formula; symmetry; case; theory; remark; result
cubic MnCo2Ge; Fm-3m; (111) plane strained biaxially by +2%, remaining dimensions unchanged; PBEsol+DMFT; -; "maximum long-time d-shell magnetic moment in the paramagnetic phase 3.450 μ_B; largest equal-time local magnetic moment of any d shell 3.621 μ_B"
tetragonal Mn3Rh; P-4m2; sheared by +5.4% between the [001] and [110] axes; PBEsol+DMFT; -; "maximum long-time d-shell magnetic moment in the paramagnetic phase 1.761 μ_B; largest equal-time local magnetic moment of any d shell 2.648 μ_B; quasiparticle mass enhancement 1/Z 3.781"
orthorhombic MgRh4Ga3; Cmmm; -; PBEsol+DMFT; -; "maximum long-time d-shell magnetic moment in the paramagnetic phase 0.000 μ_B; largest equal-time local magnetic moment of any d shell 1.129 μ_B; quasiparticle mass enhancement 1/Z 1.087"
hexagonal BaPdSe3; P63/mmc; -; PBEsol+DMFT; -; "maximum long-time d-shell magnetic moment in the paramagnetic phase 0.000 μ_B; largest equal-time local magnetic moment of any d shell 0.881 μ_B; quasiparticle mass enhancement 1/Z 1.011"
tetragonal Cs2RhF5; P4/mmm; -; PBEsol+DMFT; -; "maximum long-time d-shell magnetic moment in the paramagnetic phase 0.038 μ_B; largest equal-time local magnetic moment of any d shell 0.789 μ_B"
tetragonal Fe5RhPt2; I4/mmm; biaxial ε∥ = +1%, (001) plane; PBEsol+DMFT; -; "maximum long-time d-shell magnetic moment in the paramagnetic phase 2.234 μ_B; largest equal-time local magnetic moment of any d shell 2.607 μ_B"
ZrV3O6; R-3; -; PBEsol+DMFT; -; "maximum long-time d-shell magnetic moment in the paramagnetic phase 0.000 μ_B; largest equal-time local magnetic moment of any d shell 1.621 μ_B"
HfPdPb; F-43m; -; PBEsol+DMFT; -; "maximum long-time d-shell magnetic moment in the paramagnetic phase 0.026 μ_B; largest equal-time local magnetic moment of any d shell 0.802 μ_B"
tetragonal FeCu3Ni3; I4mm; -; PBEsol+DMFT; -; "maximum long-time d-shell magnetic moment in the paramagnetic phase 2.136 μ_B; largest equal-time local magnetic moment of any d shell 2.533 μ_B"
monoclinic NiAgAl3; Cm; fixed NiAgIr3 cell; PBEsol+DMFT; -; "maximum long-time d-shell magnetic moment in the paramagnetic phase 0.050 μ_B; largest equal-time local magnetic moment of any d shell 0.943 μ_B; quasiparticle mass enhancement 1/Z 1.080"
cubic LiMgNiPb; F-43m; -; PBEsol+DMFT; -; "maximum long-time d-shell magnetic moment in the paramagnetic phase 0.041 μ_B; largest equal-time local magnetic moment of any d shell 0.894 μ_B; quasiparticle mass enhancement 1/Z 1.159"
VSn2PtSe8; P-3m1; -; PBEsol+DMFT; doubtful: the cells may be in different spin or electronic states, so their differences needn't come from the stated change; "maximum long-time d-shell magnetic moment in the paramagnetic phase 2.421 μ_B; largest equal-time local magnetic moment of any d shell 2.856 μ_B"
tetragonal ordered MnIn0.5Ga0.5; P4/mmm; -; PBEsol+DMFT; -; "maximum long-time d-shell magnetic moment in the paramagnetic phase 2.921 μ_B; largest equal-time local magnetic moment of any d shell 3.217 μ_B"
cubic MnAl; Pm-3m; biaxial ε∥ = +1%, (110) plane; PBEsol+DMFT; -; "maximum long-time d-shell magnetic moment in the paramagnetic phase 2.521 μ_B; largest equal-time local magnetic moment of any d shell 2.937 μ_B"
La3NiGa5; P-62m; -; PBEsol+DMFT; -; "maximum long-time d-shell magnetic moment in the paramagnetic phase 0.066 μ_B; largest equal-time local magnetic moment of any d shell 1.034 μ_B; quasiparticle mass enhancement 1/Z 1.080"
trigonal Ba3ScRu2O9; P-3m1; -; PBEsol+DMFT; -; "maximum long-time d-shell magnetic moment in the paramagnetic phase 1.775 μ_B; largest equal-time local magnetic moment of any d shell 2.223 μ_B"